Computed values

a-In–Ga–Zn–O with cation ratio In:Ga:Zn = 1:4:1, O atom (neighbours Ga at 1.82 Å (which has 4 O), Ga at 1.85 Å (4 O), Ga at 1.97 Å (6 O)), sample 8, generated by quenching, no defect introduced, smeared by 1 eV, energy axis anchored to the peak position measured for ZnO by LAK with a full core hole on r2SCAN geometries (remark: not checked against measurements; a learned potential made the glass) → O K-edge σ_abs at peak 1 of 3 1.20 Mb, O K-edge absorption cross section at the 2nd of 3 peaks 0.91 Mb, O K-edge absorption cross section at the 3rd of 3 peaks 0.80 Mb
amorphous In-Ga-Zn oxide (In:Ga:Zn = 2:1:1), O atom (of a hydroxyl; neighbours In at 2.12 Å (which has 6 O), In at 2.12 Å (6 O); H at 0.966 Å; 0.97 Å from the defect) at interstitial H (charge +1; as a hydroxyl; nearest metals In at 2.5 Å, In at 2.5 Å, Ga at 2.5 Å, Ga at 2.5 Å and In at 2.9 Å), 1 eV broadening, energy scale calibrated to ZnO's measured peak by r2SCAN with a full core hole (remark: not checked against measurements; a learned potential made the glass) → O K-edge σ_abs at peak 1 of 3 1.77 Mb, O K-edge absorption cross section at the 2nd of 3 peaks 0.86 Mb, O K-edge absorption cross section at the 3rd of 3 peaks 0.92 Mb
InGaZnO4 (amorphous, low density, 4.75 g/cm³), mean spectrum of 64 random O atoms, pristine structure, 1 eV smearing, energy scale set by matching the ZnO peak to experiment by LAK with a full core hole on r2SCAN geometries (remark: not checked against measurements; a learned potential made the glass) → height of the only peak in the O K-edge absorption cross-section 0.89 Mb
amorphous gallium zinc oxide with an atomic Ga:Zn ratio of 5:1, O atom (of a hydroxyl; neighbours Ga at 1.91 Å (which has 5 O), Ga at 1.91 Å (6 O); H at 0.971 Å; 0.97 Å from the defect) at interstitial H (charge +1; as a hydroxyl; nearest metals Ga at 2.3 Å, Ga at 2.4 Å, Ga at 2.7 Å, Ga at 2.9 Å and Ga at 3.1 Å), spectrum broadened by 1 eV, photon energies calibrated using the experimental ZnO peak by r2SCAN with half a core hole (remark: not checked against measurements; a learned potential made the glass) → O K-edge σ_abs at peak 1 of 2 1.24 Mb, O K-edge absorption cross section at the 2nd of 2 peaks 1.34 Mb